We ran r²SCAN ΔSCF on r²SCAN+rVV10 geometries on a C atom (bonded to 3 C, and to Ti of the surface) of intact adsorbed benzaldehyde on clean (100)-oriented TiN surface (coverage 0.86 per nm²) (remark: not checked against measurements) and found that its core-level C 1s binding-energy shift (relative to C bonded to 3 C in gaseous benzaldehyde, after adding the adsorbate-free surface's work function) is -2.98 eV, its initial-state part of the C 1s shift (relative to C bonded to 3 C in gaseous benzaldehyde, after adding the adsorbate-free surface's work function) is -0.55 eV and its final-state (screening) part of the C 1s shift (relative to C bonded to 3 C in gaseous benzaldehyde, after adding the adsorbate-free surface's work function) is -2.43 eV.